At the HSE level, Cs1 H6 Ir1 K1 Rb1 in F-43m, #216 (remark: doubtful: it includes the strain energy of another functional's geometry) shows a formation energy referenced to the Fm-3m phases of Cs₂RbIrH₆ and K₂RbIrH₆ of 7.591 meV per atom.